First-principles data

r2SCAN+rVV10+SOC run on Pb3SnSSe3 [P1], neutral S-on-Pb antisite (site 2 of 3), 32-atom cell, from the pure elements (remark: doubtful: it includes the strain energy of another functional's geometry) finished: energy of formation = 2.02 eV
HSE06 run on H6 Ir1 Na1 Ra1 [F-43m], point defect Ir_Na⁰, 36-site supercell, all Δμ = 0 relative to the elemental phases (remark: doubtful: it includes the strain energy of another functional's geometry) finished: energy of formation = 6.33 eV
PBEsol run on Mg4CuGa [C2/c], neutral Mg interstitial, 24-atom cell, from the pure elements finished: energy of formation = 0.98 eV
HSE06 run on Ba2Au [I4/mcm], neutral Au vacancy, 24-atom cell, Ba-rich (remark: doubtful: it includes the strain energy of another functional's geometry) finished: energy of formation = 0.21 eV
r2SCAN+D3(BJ) run on Mo4 S5 Te3 [Pm], point defect S_i⁰, 24-site supercell, all Δμ = 0 relative to the elemental phases finished: energy of formation = 0.75 eV
optB88-vdW run on ScAgSe2 [P-421m], neutral Ag vacancy, 32-atom cell, from the pure elements finished: energy of formation = 0.25 eV
MS-PBEl run on Ca1 P4 Y2 Zr1 [P2/m], point defect Vac_Y⁰ (site 2 of 2), 32-site supercell, all Δμ = 0 relative to the elemental phases (remark: doubtful: it includes the strain energy of another functional's geometry) finished: energy of formation = 7.41 eV
r2SCAN+rVV10 run on Si1 Ta1 Te1 [P4/nmm], point defect Si_Ta⁰, 24-site supercell, all Δμ = 0 relative to the elemental phases finished: energy of formation = 3.19 eV
TM run on Hf2 Pt9 Ti1 [P4/mmm], point defect N_i⁰, 24-site supercell, all Δμ = 0 relative to the elemental phases (remark: doubtful: it includes the strain energy of another functional's geometry) finished: energy of formation = 2.37 eV
HSE06 run on Ag2 Bi1 F8 Sr1 [P-1], point defect Vac_F⁰ (next to 1 Ag, 1 Bi and 1 Sr), 36-site supercell, all Δμ = 0 relative to the elemental phases (remark: doubtful: it includes the strain energy of another functional's geometry) finished: energy of formation = 0.90 eV
PBEsol run on F6 In1 Pt1 [P-1], point defect Vac_F⁰ (site 1 of 3), 32-site supercell, all Δμ = 0 relative to the elemental phases finished: energy of formation = 2.68 eV
MACE-MPA-0 (machine-learned potential) run on BaPt2As2 [I4/mmm], neutral As-on-Pt antisite (4-fold site), 30-atom cell, from the pure elements finished: energy of formation = 0.57 eV
r2SCAN run on TiW2MoAl12 [Pmm2], neutral Al vacancy (site 7 of 8), 32-atom cell, from the pure elements finished: energy of formation = 1.18 eV
r2SCAN+rVV10 run on Au3 Ga4 Ir1 La2 [P-4m2], point defect Vac_Au⁰ (5-fold site), 30-site supercell, all Δμ = 0 relative to the elemental phases finished: energy of formation = 1.91 eV
PET-OMat-S (machine-learned potential) run on As2 K1 Pb2 Rb1 [P3m1], point defect Vac_As⁰ (site 1 of 2), 24-site supercell, all Δμ = 0 relative to the elemental phases finished: energy of formation = 0.91 eV
OFR2 run on In8P3As5 [P3m1], neutral As vacancy (site 2 of 5), 48-atom cell, from the pure elements (remark: doubtful: it includes the strain energy of another functional's geometry) finished: energy of formation = 2.51 eV
PBEsol run on Al7 Ti6 [R-3m], point defect Al_Ti⁰ (16-fold site), 52-atom simulation cell, Ti-rich chemical potentials finished: energy of formation = 1.85 eV
mBEEF run on C3 O1 Sc8 Se4 [R-3m], point defect H_i⁰, 32-site supercell, all Δμ = 0 relative to the elemental phases (remark: doubtful: it includes the strain energy of another functional's geometry) finished: energy of formation = 0.58 eV
PBEsol run on C2 In1 Si1 Zr4 [P-6m2], point defect Zr_In⁰, 32-site supercell, all Δμ = 0 relative to the elemental phases finished: energy of formation = 1.14 eV
r2SCAN+SOC run on In4 Rb1 [I4/mmm], point defect Vac_In⁰ (4-fold site), 25-atom simulation cell, In-rich chemical potentials (remark: doubtful: it includes the strain energy of another functional's geometry) finished: energy of formation = 1.03 eV
HSE06 run on S2 Se6 Ta1 W3 [Pmm2], point defect W_S⁰, 24-site supercell, all Δμ = 0 relative to the elemental phases (remark: doubtful: it includes the strain energy of another functional's geometry) finished: energy of formation = 4.80 eV
r2SCAN run on Al3 Mo1 Nb12 [Pmmm], point defect Vac_Nb⁰ (site 5 of 5), 32-site supercell, all Δμ = 0 relative to the elemental phases finished: energy of formation = 2.94 eV
r2SCAN run on Ga3Al3N4As2 [P3m1], neutral Ga vacancy (next to 4 N), 36-atom cell, from the pure elements finished: energy of formation = 0.92 eV
TPSS run on cubic perovskite KNiF3, point defect Vac_K⁰, 40-site supercell, all Δμ = 0 relative to the elemental phases (remark: doubtful: it includes the strain energy of another functional's geometry) finished: energy of formation = 4.47 eV
r2SCAN run on Mo4 N5 Ta1 [Amm2], point defect Vac_N⁰ (site 2 of 5), 50-site supercell, all Δμ = 0 relative to the elemental phases finished: energy of formation = 0.24 eV
HSE06 run on Ti3Nb3Si4 [Amm2], neutral Si vacancy (site 3 of 3), 30-atom cell, from the pure elements (remark: doubtful: it includes the strain energy of another functional's geometry) finished: energy of formation = 3.79 eV
SOGGA run on GaAl6P4As3 [R3m], neutral Ga-on-P antisite (site 4 of 4), 42-atom cell, from the pure elements (remark: doubtful: it includes the strain energy of another functional's geometry) finished: energy of formation = 3.37 eV
PET-OMat-S (machine-learned potential) run on In1 N2 Sc1 [Pmc2_1], point defect Sc_i⁰, 32-site supercell, all Δμ = 0 relative to the elemental phases finished: energy of formation = 1.13 eV
rVV10 run on Ga1 In1 Se3 [C2/m], point defect Vac_Se⁰ (4-fold site), 30-site supercell, all Δμ = 0 relative to the elemental phases finished: energy of formation = 1.57 eV
PBEsol run on Al8 As1 P6 Sb1 [Amm2], point defect Vac_Al⁰ (next to 4 P), 32-site supercell, all Δμ = 0 relative to the elemental phases finished: energy of formation = 4.93 eV
HSE06 run on Al1 In3 P3 Sb1 [Cm], point defect P_Al⁰, 32-site supercell, all Δμ = 0 relative to the elemental phases (remark: doubtful: it includes the strain energy of another functional's geometry) finished: energy of formation = 2.67 eV
LDA run on Mg2 N4 Ti1 Zr1 [P2/m], point defect Vac_Ti⁰, 48-site supercell, all Δμ = 0 relative to the elemental phases (remark: doubtful: it includes the strain energy of another functional's geometry) finished: energy of formation = 10.56 eV